Computed values

Compound, Symmetry, Case, Theory, Remark, Density of states within about 0.4 eV of the Fermi level [states/eV per atom]
tetragonal BaAg4As2, P42/mnm, "Se substitutional on As (SeAs), 1 in 8", HSE06, -, 0.146
cubic Fr2AgF6, Fm-3m, "neutral Fr-site vacancy (VFr), 36-atom cell", HSE06, "doubtful: the average over energy may be far from the value at the Fermi level itself, and can even change the other way", 0.613